Simulation summary

PBEsol + dilute-defect thermodynamics run on RhSi [Pnma], Si-rich by 0.2 at.% (remark: the same calculation in r2SCAN missed its lab check on diffusion in compounds; a lower path may exist) finished: total effective barrier to diffusion via V_Rh in the a direction at 300 °C, formation and migration included = 3.39 eV, total effective activation energy Qa for diffusion parallel to the a axis by the Rh antisite/vacancy defect pair at 300 °C, sum of formation and migration terms = 10.86 eV, total effective activation energy Qa for diffusion parallel to the a axis by the Si antisite/vacancy defect pair at 300 °C, sum of formation and migration terms = 3.08 eV, total effective activation energy along a for diffusion by vacancy pairs (divacancies) at 300 °C, formation plus migration = 5.02 eV, effective activation energy for Rh interstitial-mediated diffusion along the a axis at 300 °C (formation + migration) = 6.63 eV, effective activation energy for Si interstitial-mediated diffusion along the a axis at 300 °C (formation + migration) = 3.03 eV